Computed values

When CeRu2P2 (space group I4/mmm) is calculated with SevenNet-l3i5 (machine-learned potential), the formation energy is -1.0 eV/atom.
We ran HSE06+D3(BJ) on VSnS4 (space group P2/c, monoclinic) (remark: doubtful: it includes the strain energy of another functional's geometry) and found that its formation energy is -0.8 eV/atom.